{"compound": "lone Al atom on a substrate-free pristine 1H-MoS2 single layer", "system": "where it lands, in a periodic sheet of 81 atoms", "method": "HSE06+rVV10 on r2SCAN+rVV10 geometries", "remark": "the spin state depends on the k-mesh", "absolute HOMO level on the vacuum scale, atom side [eV]": -4.38, "ε_LUMO relative to E_vac on the atom's side [eV]": -4.08}
{"compound": "polar orthorhombic (Pca21) HfO2 with Yb on 18.8% of the cation sites and compensating vacancies on 4.69% of the O sites", "system": "stress-free, one quasi-random Hf26Yb6O61 cell", "method": "GGA-PBEsol", "remark": "the polar phase is strongly distorted; a more distorted form of the stress-free polar phase is lower", "ε_r^S (static, mean)": 25.2, "static dielectric constant along the long a axis at fixed strain": 21.3, "b-axis static k value at fixed strain": 25.6, "static dielectric tensor component ε_33 at fixed strain, with 3 along the polar axis c": 28.7}
{"compound": "Si DB with Si_2O backbonding near the interface of Al2O3/SiO2/Si(001)", "system": "0.6 Å into the Si from interface 1, the upper (001) face of Si against SiO2, Fermi level at the VBM of Si, against H2 molecules", "method": "HSE06", "remark": "one site in one model; not checked against measurements", "defect formation energy with the hydrogen-passivated site as the starting structure, charge +1 [eV]": 1.15, "defect formation energy with the hydrogen-passivated site as the starting structure, charge 0 [eV]": 1.36, "defect formation energy with the hydrogen-passivated site as the starting structure, charge -1 [eV]": 2.49}
{"compound": "wurtzite AlN with Mg on 16.7% of the cation sites and Si on 16.7% of the cation sites", "system": "(0001) film at +2% biaxial strain, one quasi-random Al32Mg8Si8N48 cell, single domain", "method": "LDA", "remark": "the same calculation in r2SCAN+rVV10 missed its lab check", "d33,eff of a clamped film along the film normal [pm/V]": 7.26}
{"compound": "the second transition state in the aqueous oxidation of the Si-Ge bond of Si(GeH3)(OH)2-GeH3 (a cluster model of SiGe) by ClO⁻", "system": "3 further explicit waters, etchant at 1 mol/L, multistep oxidation; at this point: Ge-O forms, Si-Ge breaks and O-Cl breaks", "method": "ωB97M-V/SMD//B3LYP-D4", "Si–Ge(leaving group) Wiberg bond index": 0.75, "IAO net charge q(Si) of the central atom [e]": 1.24, "IAO partial charge of the leaving germanium atom [e]": 0.12}
{"compound": "pair of neutral Br and Ta atoms in vacuum", "system": "lowest electronic state found, positive if the Ta end is positive", "method": "scalar-relativistic r2SCAN", "dipole at 0.35 Å internuclear separation [D]": 0.82, "dipole at 0.4 Å internuclear separation [D]": 0.30, "dipole at 0.45 Å internuclear separation [D]": 2.34, "dipole at 0.5 Å internuclear separation [D]": -2.41, "dipole at 0.6 Å internuclear separation [D]": -4.15, "dipole at 0.7 Å internuclear separation [D]": -3.91}
{"compound": "pair of neutral N and Si atoms in vacuum", "system": "lowest electronic state found, relative to the separate atoms", "method": "scalar-relativistic Hartree-Fock", "remark": "not checked against measurements", "potential energy of interaction with the atoms 0.9 Å apart [eV]": 40.94, "potential energy of interaction with the atoms 1 Å apart [eV]": 22.95, "potential energy of interaction with the atoms 1.1 Å apart [eV]": 11.69, "potential energy of interaction with the atoms 1.2 Å apart [eV]": 5.009, "potential energy of interaction with the atoms 1.3 Å apart [eV]": 1.303, "potential energy of interaction with the atoms 1.4 Å apart [eV]": -0.529}
{"compound": "zinc-blende boron nitride", "system": "interstitial H (H(i)), charge +1, Cs symmetry, local vibrational mode: the 2nd highest of 2, a bend or wag of H across its bond to N", "method": "RPBE at r2SCAN's lattice", "harmonic vibrational frequency [1/cm]": 1526}
{"compound": "pristine W(110)", "system": "inhibitor layer of imidazole (bound by imidazole → C3H3N2* + ½ H2), 1.48 nm² cell", "method": "optB88-vdW//r2SCAN+rVV10", "remark": "r2SCAN+rVV10 missed its lab check on layers' densities and losses", "ΔE per molecule added, θ = 4 → 4.7 nm⁻² [eV]": -1.44, "ΔE per molecule added, θ = 4.7 → 5.4 nm⁻² [eV]": -0.98, "ΔE per molecule added, θ = 5.4 → 6.1 nm⁻² [eV]": -0.79, "ΔE per molecule added, θ = 6.1 → 6.7 nm⁻² [eV]": 0.87}
{"compound": "WCl5 adsorbed on α-cristobalite SiO2(101) with 2.4 × 10¹⁴ OSiMe3 and 2.4 × 10¹⁴ OH per cm²", "system": "coverage 0.61 per nm², intact", "method": "RPBE-D3//r2SCAN+rVV10", "remark": "not checked against measurements; distant slab atoms move, so it may depend on the cell's size; one of several forms of this termination", "E_ad (negative values indicate attraction to the surface) [eV]": -0.56}
{"compound": "reaction Al(CH3)* → Al* + CH3* on Al-terminated RuAl(100)", "method": "r2SCAN+rVV10//rev-vdW-DF2", "remark": "this method puts whole depositions too far uphill", "reaction energy relative to isolated adsorbed species, without coadsorbate interactions [eV]": -0.04}
{"compound": "bare Cu(111)", "system": "H2O adsorbed on a full inhibitor layer of ethanethiol (bound by EtSH → C2H5S* + ½ H2; 6.1 per nm²), 1.48 nm² cell", "method": "rev-vdW-DF2//r2SCAN+rVV10", "remark": "r2SCAN+rVV10 missed its lab check on layers' densities and losses", "E_ads of the molecule (negative = bound) [eV]": -0.11}
{"compound": "interstitial O in amorphous InGaZnO4 of low density (5.24 g/cm³)", "system": "at a site where it rests at charge 0 as a peroxide ion, with O bonded to In at 2.15 Å, In at 2.43 Å, and O bonded to In at 2.15 Å, In at 2.23 Å, Fermi level at the conduction band minimum, against ½O2", "method": "HISS", "remark": "a learned potential made the glass; not checked against measurements, and a related check on crystals missed; one site in one model", "formation energy at charge 0 [eV]": 0.79}
{"compound": "NH3* dissociation to NH2* + H* at the (10-15) surface of ruthenium", "method": "rev-vdW-DF2", "remark": "this method missed its lab check", "E_a from the adsorbed reactant [eV]": 0.84, "apparent activation barrier, referenced to the gas-phase reactant [eV]": -0.50}
{"compound": "reaction SiH2N(CH3)2* → SiHN(CH3)2* + H* on Ru/Si-terminated CsCl-type RuSi(110)", "method": "RPBE//rev-vdW-DF2", "remark": "not checked against measurements", "reaction energy relative to isolated adsorbed species, without coadsorbate interactions [eV]": 0.18}
{"compound": "beta-TiCu4", "system": "r2SCAN structure, axes b < a < c", "method": "r²SCAN", "ballistic conductance per unit area across the (001) plane [×10¹⁵ S/m²]": 0.434, "ballistic conductance per unit area across the (100) plane [×10¹⁵ S/m²]": 0.443, "ballistic conductance per unit area across the (010) plane [×10¹⁵ S/m²]": 0.562, "ballistic conductance per unit area across the (110) plane [×10¹⁵ S/m²]": 0.514, "ballistic conductance per unit area across the (101) plane [×10¹⁵ S/m²]": 0.435, "ballistic conductance per unit area across the (011) plane [×10¹⁵ S/m²]": 0.541}
{"compound": "gaseous ZnH(OSiMe3)", "system": "name: hydrido(trimethylsiloxo)zinc", "method": "B2GP-PLYP-D3(BJ)//ωB97X-D3(BJ)", "remark": "not checked against measurements", "first vertical ionization energy [eV]": 9.91, "adiabatic IP [eV]": 8.84, "EA (adiabatic) [eV]": -0.04, "vertical detachment energy (VDE) of the anion [eV]": 1.22}
{"compound": "reaction 2 IrSi(s) + SiH2I2(g) → 1/2 Ir4Si5(s) + 1/2 SiI4(g) + H2(g)", "method": "r2SCAN+rVV10//rev-vdW-DF2", "remark": "not checked against measurements", "reaction energy (electronic) [eV]": -0.35, "reaction Gibbs energy at 200 °C with all gaseous species at partial pressures of 1 bar [eV]": -0.48, "reaction Gibbs energy at 300 °C with all gaseous species at partial pressures of 1 bar [eV]": -0.50, "reaction Gibbs energy at 400 °C with all gaseous species at partial pressures of 1 bar [eV]": -0.52}
{"compound": "reaction Ir(MeCp)(chd)* + O* → Ir(chd)* + cyclo[C(CH3)(O)CHCHCHCH]* on Ir(211)", "system": "chd: 1,3-cyclohexadiene", "method": "rev-vdW-DF2", "remark": "this method puts whole depositions too far uphill", "reaction energy relative to isolated adsorbed species, without coadsorbate interactions [eV]": -0.49}
{"compound": "polar orthorhombic (Pca21) HfO2 with Ba on 3.12% of the cation sites and compensating vacancies on 1.56% of the O sites", "system": "(001) film at -1% biaxial strain, one quasi-random Hf31BaO63 cell", "method": "GGA-PBEsol", "remark": "not checked against measurements", "ε_r^S (static, mean)": 21.7, "static dielectric constant perpendicular to the film plane at constant strain": 22.6, "one third of the trace of the optical dielectric tensor": 5.12, "static dielectric constant along the long a axis at fixed strain": 19.6, "b-axis static k value at fixed strain": 22.8, "static dielectric tensor component ε_33 at fixed strain, with 3 along the polar axis c": 22.6}
{"compound": "(100) HfF4", "system": "1.52 nm² cell", "method": "r2SCAN+rVV10", "valence band edge of the slab, referenced to the vacuum level [eV]": -10.83, "conduction band edge position of the slab vs. vacuum [eV]": -4.78}
{"compound": "gaseous AlMe2(O2CH)", "system": "name: (formato)dimethylaluminium", "method": "CCSD(T)//ωB97X-D3(BJ)", "remark": "not checked against measurements", "first vertical ionization energy [eV]": 10.09, "adiabatic IP [eV]": 9.17}
{"compound": "m-hafnium oxide", "system": "N-Si pair (N(i)–Si(Hf)), charge +3, C1 symmetry, local vibrational mode: the 3rd highest of 4", "method": "r²SCAN", "remark": "may lie within the host's longitudinal optical band", "mode kinetic energy fraction on the defect N": 0.36, "modal KE fraction (O neighbour, 1.38 Å from defect N)": 0.34, "modal KE fraction (O neighbour, 1.36 Å from defect N)": 0.06, "mode kinetic energy fraction on the defect Si": 0.05, "modal KE fraction (O neighbour, 1.44 Å from defect N)": 0.04, "modal KE fraction (O neighbour, 1.70 Å from defect Si)": 0.04}
{"compound": "the aqueous cleavage of the Si-O bond of Si(CH3)3-OSi(OH)3 (a cluster model of a silylated oxide or low-k film) by HO2⁻ (keeping its O-O bond)", "system": "3 further explicit waters, etchant at 1 mol/L, associative path", "method": "r2SCAN-D4/SMD//B3LYP-D4", "remark": "this method missed its lab check; the change with temperature is unreliable", "lg(k/s⁻¹) per bond from Eyring theory at 80 °C and c(etchant) = 1 mol/L": 0.6}
{"compound": "HfF4 (100) with one HfF4 unit added", "system": "reaction Hf(hfac)* + 3 F* → HfF3(hfac)(g) at the added Hf atom (originally bonded to 6 F), 1.52 nm² cell", "method": "r2SCAN+rVV10", "remark": "not checked against measurements", "desorption energy of the volatile etch product [eV]": 2.65}
{"compound": "Mo in place of one Si atom in the top plane of the Co/Si-terminated CoSi(100) surface", "method": "RPBE on rescaled rev-vdW-DF2 geometries", "remark": "the same calculation in rev-vdW-DF2 missed its lab check on pure metals", "segregation energy relative to the equivalent site 4.4 Å below the surface (negative if this site is favored) [eV]": -0.11}
{"compound": "amorphous In-Ga-Zn oxide (In:Ga:Zn = 1:3:6)", "system": "O atom (neighbours Zn at 1.90 Å (which has 4 O), Zn at 1.92 Å (4 O), Zn at 1.92 Å (3 O), Zn at 2.08 Å (3 O); 2.48 Å from the defect) with the most spin in its sphere at an O vacancy holding two H (charge +1; as two H on metals; the missing O was bonded to 4 Zn; nearest metals Zn at 1.8 Å, Zn at 2.1 Å, Zn at 2.5 Å, Zn at 2.8 Å and Ga at 3.4 Å)", "method": "LAK on r2SCAN geometries", "remark": "a learned potential made the glass; the structure isn't a minimum in HSE06; this form is never the stable one in HSE06", "l = 0 component of the spin population in the atom's PAW augmentation sphere [electrons]": 0.004, "p contribution to the atom's net spin in its projector augmented-wave (PAW) sphere [electrons]": 0.189}
{"compound": "aqueous cleavage of the Si-Si bond of SiH(OSiH3)2-SiH3 (a cluster model of silicon's native oxide) by water", "system": "3 further explicit waters, in pure water, associative path", "method": "ωB97M-V/SMD//B3LYP-D4", "remark": "this method missed its lab check", "electronic energy of the pre-reaction complex with respect to the separated reactants [kJ mol⁻¹]": -22.8, "TS1 electronic energy relative to infinitely separated reactants (Si-O bond forming, 2 H transfers) [kJ mol⁻¹]": 32.4, "ΔE_elec of the first intermediate (adduct) vs. separated reactants [kJ mol⁻¹]": 19.6, "ΔE‡_elec (separated reactants → TS2, Si–Si bond rupture) [kJ mol⁻¹]": 45.8, "relative electronic energy of the second intermediate (bond cleaved, new group at the center, separated reactants set to zero) [kJ mol⁻¹]": 20.9, "electronic energy of TS3 (2 H transfers) relative to the separated reactants [kJ mol⁻¹]": 25.7}
{"compound": "a-In–Ga–Zn–O with cation ratio In:Ga:Zn = 5:1:3", "system": "O atom (neighbours Ga at 1.84 Å (which has 4 O), In at 2.19 Å (6 O), In at 2.28 Å (6 O), Zn at 2.35 Å (5 O); 2.68 Å from the defect) at an O vacancy (charge +2; the missing O was bonded to 2 In and 1 Zn; nearest metals Zn at 2.2 Å, In at 2.3 Å, In at 2.7 Å, Zn at 3.2 Å and In at 3.3 Å)", "method": "LAK on r2SCAN geometries", "remark": "such values missed their lab check; a learned potential made the glass", "C_Q (e²qQ/h) of ¹⁷O [MHz]": 3.20, "EFG tensor asymmetry": 0.68}
{"compound": "Br-terminated Si(100)-(2×1) (one Br per dimer atom)", "system": "one impact of a neutral 15 eV Ar atom, incident along the normal, aimed at a point 0.1 Å from the highest atom, which is Br, on a line that passes 0.10 Å from Br 2.1 Å above the top and 0.70 Å from Si at the top, slab at 0 K", "method": "r2SCAN molecular dynamics", "remark": "one trajectory, not a mean", "total kinetic energy of the atoms remaining at the end of the 566 fs trajectory [eV]": 4.02, "increase in potential energy at the end of the 566 fs run [eV]": 4.86, "energy dissipated by the damping representing the surrounding solid by the end of the 566 fs run [eV]": 3.44}
{"compound": "step in which adsorbed MoO2Cl2 and adsorbed SiH3 react to give adsorbed MoO2Cl and adsorbed SiH3Cl on Si-terminated Mo5Si3(110)", "method": "optB88-vdW//rev-vdW-DF2", "remark": "this method puts whole depositions too far uphill", "reaction energy relative to isolated adsorbed species, without coadsorbate interactions [eV]": 0.12}
{"compound": "reaction Ti(N(CH3)2)2(NH)Cl* → Ti(N(CH3)2)2Cl* + NH* on N/Ti-terminated TiN(100)", "method": "r2SCAN+rVV10//rev-vdW-DF2", "remark": "this method puts whole depositions too far uphill", "reaction energy relative to isolated adsorbed species, without coadsorbate interactions [eV]": 2.28}